gaseous CH2, name: methylene | r2SCAN-D4//ωB97X-D3(BJ) | AIE 10.60 eV
gaseous OsO2, name: osmium dioxide | r2SCAN-D4//ωB97X-D3(BJ) (remark: not checked against measurements) | AIE 9.84 eV | vertical electron affinity (VEA) 2.50 eV | adiabatic electron affinity (AEA) 2.69 eV
gaseous GaFI2, name: fluorodiiodogallium | CCSD(T)//ωB97X-D3(BJ) (remark: not checked against measurements) | AIE 9.91 eV | adiabatic electron affinity (AEA) 1.98 eV
gaseous RuOI, name: iodooxoruthenium | PBE0-D3(BJ)//ωB97X-D3(BJ) (remark: not checked against measurements; a ground state's spin is unsure) | AIE 8.96 eV | adiabatic electron affinity (AEA) 2.55 eV
gaseous ZnF2, name: zinc difluoride | r2SCAN-D4//ωB97X-D3(BJ) (remark: not checked against measurements) | AIE 12.80 eV | vertical electron affinity (VEA) 0.44 eV | adiabatic electron affinity (AEA) 0.99 eV | negative-ion vertical detachment energy 2.27 eV
gaseous MoCp2Me, name: bis(cyclopentadienyl)(methyl)molybdenum | r2SCAN-D4//ωB97X-D3(BJ) (remark: not checked against measurements; a ground state's spin is unsure) | AIE 5.76 eV
gaseous C6H6O2P (SMILES O=[P](O)c1ccccc1) | ωB97M-V//ωB97X-D3(BJ) (remark: not checked against measurements) | AIE 6.85 eV
gaseous NEtMe2, name: ethyldimethylamine | r2SCAN-D4//ωB97X-D3(BJ) | AIE 7.33 eV
gaseous Te(NH2), name: amidotellurium | CCSD(T)//ωB97X-D3(BJ) (remark: not checked against measurements; a ground state's spin is unsure) | AIE 8.14 eV
gaseous BI2, name: boron diiodide | PBE0-D3(BJ)//ωB97X-D3(BJ) | AIE 6.89 eV
gaseous SiH2I2, name: diiodosilane | PBE0-D3(BJ)//ωB97X-D3(BJ) (remark: not checked against measurements) | adiabatic IP (cation undergoes rearrangement) 9.17 eV | adiabatic electron affinity (AEA) 1.25 eV | negative-ion vertical detachment energy 2.57 eV
gaseous BHI2, name: diiodoborane | PBE0-D3(BJ)//ωB97X-D3(BJ) (remark: not checked against measurements) | adiabatic IP (cation undergoes rearrangement) 9.30 eV | vertical electron affinity (VEA) 0.77 eV | adiabatic electron affinity (AEA) 1.08 eV | negative-ion vertical detachment energy 1.78 eV